DFT results

crystal, symmetry, case, method, remark, result
CdZn3Se3Te, Pmm2, -1.2% uniaxial strain along [010], HSE, -, calculated electronic band gap 1.68 eV
WPd4, "I4/m, No. 87", -, r²SCAN, -, a 6.215 Å; lattice parameter c 3.831 Å; crystal density 13.68 g/cm³; avg. NN distance r_NN 2.714 Å; average distance between Pd and its 12 nearest neighbours 2.760 Å
silver aluminate, "Pna2_1, No. 33", "ε_biax = -3.6% in the (001) plane, all other strains zero", r²SCAN, -, avg. NN distance r_NN 1.870 Å; shortest O–X distance (X in the first shell) 1.731 Å; distance from oxygen to the furthest atom in its first coordination sphere 1.738 Å
BaSrAlGa3O8, P3, -, GGA-PBEsol, doubtful: the cell and its end members may not have kept one structure, "E_mix (ref. BaSrAl4O8 and BaSrGa4O8, both P-31m) 1.045 meV/atom"
PdNi2Ga, "P4/mmm, No. 123", biaxially strained by -1.6% in the (110) plane, AM05, -, "near-Fermi-level density of states (DOS, window half-width ≈ 0.2 eV) 0.969 states/eV per atom; average band velocity magnitude at E_F 2.522 10⁵ m/s; spin polarisation near the Fermi level -32.79 %; highest spin magnetic moment among all atomic sites 0.293 Bohr magnetons; elastic strain energy 7.098 meV/atom; avg. in-plane stress (+ = tension) -5.568 GPa"
FeCu3Si6N6, "P-31m, No. 162", -, r²SCAN, -, "near-Fermi-level density of states (DOS, window half-width ≈ 0.4 eV) 0.710 states/eV per atom"
TiZn2Al, "P4/mmm, No. 123", -, r²SCAN, -, softest optical mode frequency at q = 0 (negative if unstable) 152.6 cm⁻¹
LaLuTa2O8, C2, -, LDA, -, directional harmonic mean hole mass ⟨1/m_h*⟩⁻¹ 1.868 m_0